DFT results

rVV10 predicts that Nb on the Hf site in ordered Hf₀.₅Ti₀.₅Se₂ in No. 164 (substituted fraction x = 1/6) has a D(E) averaged from about 0.4 eV below to about 0.4 eV above EF of 0.382 states/eV per atom. rSCAN predicts that Ca₅Ge₃ in No. 140 has a D(E) averaged from about 0.4 eV below to about 0.4 eV above EF of 0.485 states/eV per atom. BLYP predicts that Sn substituting for Al (site 1 of 3) in TiAl2 in Cmmm (1 in 24) has a D(E) averaged from about 0.4 eV below to about 0.4 eV above EF of 0.481 states/eV per atom. r²SCAN gives F₆MoSr in No. 148 (remark: doubtful: the run may have ended in a false, metastable or unconverged electronic or spin state) a D(E) averaged from about 0.4 eV below to about 0.4 eV above EF of 0.461 states/eV per atom.